substitutional Ni on Cu sites at the (101)[010] symmetric tilt grain boundary of θ-phase CuAl<sub>2</sub>, solute replacing Cu at the GB plane, 0.92 nm² of boundary per solute atom
functional: DFT (r2SCAN)
remark: not checked against measurements; a lower structure of the clean boundary exists
segregation energy from a substitutional site in bulk CuAl2 (negative if bound): -0.03 eV